{"compound": "Sn3GeO8", "space_group": "Immm", "method": "GAM", "remark": "doubtful: it includes the strain energy of another functional's geometry", "ΔH_mix relative to GeO2 (P42/mnm) and SnO2 (P42/mnm) [meV per atom]": 31.98}
{"compound": "ordered Sn0.5Ge0.5O2", "space_group": "No. 109", "method": "GAM", "remark": "doubtful: it includes the strain energy of another functional's geometry", "ΔH_mix relative to GeO2 (P42/mnm) and SnO2 (P42/mnm) [meV per atom]": 43.42}
{"compound": "ordered Sn0.25Ge0.75O2", "space_group": "No. 71", "method": "r2SCAN+D3(BJ)", "remark": "doubtful: it includes the strain energy of another functional's geometry", "ΔH_mix relative to GeO2 (P42/mnm) and SnO2 (P42/mnm) [meV per atom]": 42.32}